{"compound": "SiO2 (amorphous, 4.1 surface OH per nm²)", "system": "C atom (bonded to 3 H and Al) of intact adsorbed AlMeCl2, coverage 0.69 per nm²", "method": "r²SCAN ΔSCF on r²SCAN+rVV10 geometries", "remark": "not checked against measurements; one small patch, and a learned potential made the glass; the surface is metastable, as it has a lower form", "core-level C 1s binding-energy shift (relative to C bonded to 3 H and Al in gaseous AlMeCl2) [eV]": -1.32, "initial-state part of the C 1s shift (relative to C bonded to 3 H and Al in gaseous AlMeCl2) [eV]": -0.76, "final-state (screening) part of the C 1s shift (relative to C bonded to 3 H and Al in gaseous AlMeCl2) [eV]": -0.56}